- amorphous HfO₂ with 6.7 OH/nm², reaction O-H* + HfCpCl3 → O-HfCl3* + CpH (HfCpCl3 = trichloro(cyclopentadienyl)hafnium) at a full inhibitor layer of (dimethylamino)trimethylsilane (bound by SiMe3(NMe2) + H* → SiC3H9* + C2H7N; 2.5 per nm²), simulation cell cross-section 1.19 nm²: r²SCAN+rVV10 (remark: one patch of a glass that a learned potential made) r‡(H–C) for the reacting atoms 1.36 Å, r‡(Hf–O) for the reacting atoms 2.19 Å, r‡(O–H) for the reacting atoms 1.32 Å, shortest of the 5 reacting Hf–C distances at the transition state 2.60 Å, longest of 5 reacting Hf–C distances in the TS geometry 2.67 Å
- amorphous SiO2 with 4.1 OH per nm², reaction O-H* + Ru(EtCp)2 → O-Ru(EtCp)* + EtCpH (Ru(EtCp)2 = bis(ethylcyclopentadienyl)ruthenium) at a full inhibitor layer of dichlorodimethylsilane (bound by SiMe2Cl2 + H* → SiC2H6Cl* + HCl; 2.8 per nm²), less one molecule per cell,, 1.45 nm² cell: r²SCAN+rVV10 (remark: one patch of a glass that a learned potential made; the slab has a lower form) r‡(H–C) for the reacting atoms 1.15 Å, r‡(Ru–O) for the reacting atoms 2.79 Å, r‡(O–H) for the reacting atoms 1.67 Å, shortest of the 5 reacting Ru–C distances at the transition state 2.19 Å, longest of 5 reacting Ru–C distances in the TS geometry 2.44 Å
- amorphous Si₃N₄ with 4.3×10¹⁴ cm⁻² NH₂ and 4.3×10¹⁴ cm⁻² NH, reaction N-H* + Ru(EtCp)2 → N-Ru(EtCp)* + EtCpH (Ru(EtCp)2 = bis(ethylcyclopentadienyl)ruthenium) at a full inhibitor layer of benzotriazole (bound by benzotriazole + NH2* → C6H4N3* + NH3; 3.4 per nm²), less one molecule per cell,, simulation cell cross-section 1.16 nm²: r²SCAN+rVV10 (remark: one patch of a glass that a learned potential made; the slab has a lower form) r‡(H–C) for the reacting atoms 1.32 Å, r‡(Ru–N) for the reacting atoms 2.15 Å, r‡(N–H) for the reacting atoms 1.33 Å, shortest of the 5 reacting Ru–C distances at the transition state 2.15 Å, longest of 5 reacting Ru–C distances in the TS geometry 2.91 Å